Computed values

formula  symmetry  case  theory  calculated smallest direct gap [eV]
Sr₂HfS₄  Pbam, No. 55  -1% strain applied along the [010] axis  GW (G₀W₀@HSE06)  2.888